Computed values

1. NbB<sub>2</sub> (niobium diboride) (space group #191), hafnium on the niobium site (Hf<sub>Nb</sub>): r2SCAN meta-GGA partial charge on hafnium from Bader analysis 1.72 e, local magnetic moment on Hf 0 Bohr magnetons, defect relaxation volume 1.7 Å³, nearest Hf–B separation 2.45 Å, nearest Hf–Nb separation 3.11 Å
2. amorphous HfO<sub>2</sub> surface at a coverage of 6.7 F atoms per nm², surface Hf atom (bonded to 6 O, and to O of the adsorbate; 4.0 Å below the adsorbate-free surface's top heavy atom) beside intact adsorbed acetylacetone (enol), θ = 0.84 nm⁻²: r2SCAN on r2SCAN+rVV10 geometries (remark: one small patch, and a learned potential made the glass; the surface is metastable, as it has a lower form) ground-state Bader charge of Hf 2.60 e, Bader atomic charge q(Hf) in the core-hole final state, hole charge counted 2.75 e
3. hydroxyl-terminated hexagonal La<sub>2</sub>O<sub>3</sub>(0001) with a surface OH density of 10.0 nm⁻², Hf atom (bonded to 4 Cl, and to 2 O of the surface) of intact adsorbed HfCl4, θ = 0.83 nm⁻²: r2SCAN on r2SCAN+rVV10 geometries (remark: one of several forms of this termination; the surface is metastable, as it has a lower form; a bond of the surface opens) ground-state Bader charge of Hf 2.48 e
4. clean Pt(111), Hf atom (bonded to 4 Cl, and to 2 Pt of the surface) of intact adsorbed HfCl4, θ = 0.94 nm⁻²: r2SCAN on r2SCAN+rVV10 geometries ground-state Bader charge of Hf 2.23 e, Bader atomic charge q(Hf) in the core-hole final state, hole charge counted 2.07 e, adsorbate Bader electron gain in the core-hole state (overstates charge transfer) 0.93
5. HfSiO4 (space group I41/amd), Si on Hf's site next to a vacancy of O, charge +2, atom: Hf with 7 O at 2.01 to 2.43 Å, 2.2 Å from the defect: r2SCAN meta-GGA ground-state Bader charge of Hf 2.71 e, Hf Bader charge variation ΔQ with respect to the perfect lattice -0.03 e
6. m-HfO<sub>2</sub>(010) with TiN(001) top and bottom electrodes and 7.5 additional O atoms per nm², Hf atom (bonded to 6 O at 2.06 to 2.19 Å; 2.5 Å from the defect's centre; 3.0 Å into the monoclinic HfO2(010) from the electrode's outer plane) at C on O's site (1.0 Å outside the electrode's outer plane) in a stack: r2SCAN meta-GGA (remark: one small model of the interface; includes a wider rearrangement of the stack; atoms move off their sites) ground-state Bader charge of Hf 2.66 e, electron gain on the core-hole atom in bands within about 1 eV of the Fermi level 0.19
7. bare Ru(0001), Hf atom (bonded to H, 6 C and 2 Cl, and to 3 Ru of the surface) of intact adsorbed HfCp2Cl2, coverage 0.99 per nm²: r2SCAN on r2SCAN+rVV10 geometries (remark: partly dissociated, with a bond stretched by over 18%) ground-state Bader charge of Hf 1.93 e, Bader atomic charge q(Hf) in the core-hole final state, hole charge counted 1.61 e, adsorbate Bader electron gain in the core-hole state (overstates charge transfer) 1.11
8. an extra Hf atom in amorphous Ru72B28, relaxed from the largest voids, mean over sites: r2SCAN meta-GGA (remark: a learned potential made the glass) atoms-in-molecules (AIM) charge on Hf at the saddle of the easiest diffusion jump 1.69 e, Bader volume of Hf at the saddle point of the lowest-barrier hop 11.9 Å³, magnetic moment of Hf at the saddle point of the lowest-barrier hop 0 Bohr magnetons, shortest interatomic distance to Hf at the saddle point of the minimum-barrier jump 2.49 Å
9. TaC (space group Fm-3m), Hf migration by the vacancy mechanism, on Ta's site, paired with a vacancy of Ta: r2SCAN meta-GGA Bader charge on Hf in the most stable configuration 2.04 e, magnetic moment of Hf in the lowest-energy state 0 Bohr magnetons, ground-state relaxation volume 0.0 Å³, closest Hf-C contact in the lowest-energy structure 2.26 Å